Simulation summary

With HSEsol, we obtain for the lanthanum indium oxide La3InO6 (R-3) a formation energy of -3.11 eV per atom.
Calculations on Y4PoTe5 (Pmc21) with r2SCAN+rVV10 yield a formation energy of -1.60 eV per atom.
Calculations on ScMgNb2Al3 intermetallic (P-6m2) with r²SCAN yield a bulk modulus of 111 GPa.
With GGA-PBEsol, we obtain for NaMg4Ta4WRu2 (P4/mmm) a calculated band gap of 0.00 eV.
With r2SCAN+rVV10, we obtain for a (10-3)-oriented NaSiSe2 surface (P-1) a surface energy of 0.43 J/m².
Calculations on a (211)-oriented CaYSi2Te6 surface (P21) with r2SCAN+rVV10 (remark: perhaps lowered by a distortion) yield a surface energy of 0.41 J/m².
Calculations on Li2MgB4C4 (P21/m) with HSE yield a calculated band gap of 1.37 eV.
Calculations on GaBF4 (Pnma) with DD-r2SCANH with spin-orbit coupling yield a calculated band gap of 8.29 eV.